First-principles data

Cd4SSe2Te in No. 8, -1% uniaxial strain along [010] by DFT (PBE) -> lattice parameter along the a axis 14.59 angstrom, b-axis length 4.357 angstrom, lattice parameter c 7.647 angstrom, D_calc 5.321 g/cc, average nearest-neighbor distance ⟨dNN⟩ 2.642 angstrom, shortest Se–X distance (X in the first shell) 2.673 angstrom
RuCo2Si3 in No. 123 by DFT (PBEsol) -> lattice parameter along the a axis 2.859 angstrom, lattice parameter c 8.134 angstrom, D_calc 7.571 g/cc, average nearest-neighbor distance ⟨dNN⟩ 2.418 angstrom
2H-SiC in P63mc, -0.75% biaxial strain in the (0001) plane by DFT (PBEsol) -> lattice parameter along the a axis 3.052 angstrom, lattice parameter c 5.055 angstrom, D_calc 3.265 g/cc, average nearest-neighbor distance ⟨dNN⟩ 1.873 angstrom, shortest C–X distance (X in the first shell) 1.873 angstrom, maximum first-shell C–neighbour separation r_max 1.894 angstrom; vs measured: unstrained SiC (2H wurtzite, P63mc): density = 3.2 g/cm³ (single crystal, X-ray density, X-ray diffraction); unstrained SiC (2H, P63mc): a = 3.08 Å (approximate value)
rhombohedral In2O3, +1% biaxial strain in the (11-20) plane by DFT (PBEsol) -> lattice parameter along the a axis 5.547 angstrom, lattice parameter c 14.70 angstrom, D_calc 7.135 g/cc, average nearest-neighbor distance ⟨dNN⟩ 2.135 angstrom, shortest In–X distance (X in the first shell) 2.132 angstrom, maximum first-shell In–neighbour separation r_max 2.278 angstrom; vs measured: unstrained In2O3 (corundum type, R-3c): a = 5.49, c = 14.52 Å; unstrained In2O3 (hexagonal, R-3c): density = 7.311 g/cm³